r2SCAN+rVV10 predicts that the reaction O-[C3H9Si]* + Al(iBu)3 → O-Al(iBu)2* + [C3H9Si]iBu (Al(iBu)3 = triisobutylaluminium) at a full inhibitor layer of (dimethylamino)trimethylsilane (bound by SiMe3(NMe2) + H* → SiC3H9* + C2H7N; 2.8 per nm²), less one molecule per cell, on amorphous SiO2 with 4.1 OH/nm² (supercell area of 1.45 nm²) (remark: one patch of a glass that a learned potential made; the slab has a lower form) has a reacting Si-C distance at the transition state of 3.36 Å, a reacting Al-O distance at the transition state of 1.89 Å, a reacting Si-O distance at the transition state of 2.67 Å and a reacting Al-C distance at the transition state of 2.02 Å.